Simulation summary

compound & system & theory & remark & result \\
\hline
amorphous Ga-Zn oxide (Ga:Zn = 2:1) & Ga atom (bonded to 4 O; 2.30 Å from the defect) at interstitial H (charge +1; as a hydroxyl; nearest metals Ga at 2.3 Å, Ga at 2.6 Å, Ga at 2.7 Å, Ga at 3.1 Å and Ga at 3.3 Å) & LAK on r²SCAN geometries & such values missed their lab check; a learned potential made the glass; includes a lasting rearrangement of the glass & ⁷¹Ga QCC (C_Q) 18.0 MHz \\
non-crystalline In-Ga oxide of metal composition In:Ga = 1:5 & Ga atom (bonded to 4 O; 3.16 Å from the defect) at an O vacancy holding two H (charge +2; as one H on metal and a hydroxyl; the missing O was bonded to 1 In and 2 Ga; nearest metals Ga at 1.8 Å, Ga at 1.9 Å, In at 2.5 Å, Ga at 3.2 Å and Ga at 3.6 Å) & DFT-r2SCAN & such values missed their lab check; a learned potential made the glass & ⁷¹Ga QCC (C_Q) -19.6 MHz; electric field gradient asymmetry parameter 0.38 \\
amorphous In-Ga oxide (In:Ga = 1:2) & Ga atom (bonded to 4 O at 1.81 to 1.90 Å), defect-free, quenched sample 3 & r²SCAN with semicore states & such values missed their lab check; a learned potential made the glass & ⁷¹Ga QCC (C_Q) 22.7 MHz \\
amorphous Ga-Zn oxide (Ga:Zn = 5:1) & Ga atom (bonded to 5 O at 1.84 to 2.34 Å), defect-free, quenched sample 8 & LAK on r²SCAN geometries & such values missed their lab check; a learned potential made the glass; the sign means little, as η is near 1 & ⁷¹Ga QCC (C_Q) 11.0 MHz \\